ScAlHf3MoN6 in C2 / r²SCAN / volume 10.8 Å³ per atom
Co2PdTe6 in P-31m / r²SCAN+rVV10 / net magnetic moment 0.00 μB per atom
Hf4WC4N in I4/m, face: (0 0 1) / r²SCAN+rVV10 / share of the equilibrium shape on {001} 34 %
Sr53Sn27 in F-43m / r²SCAN / volume 43.3 Å³ per atom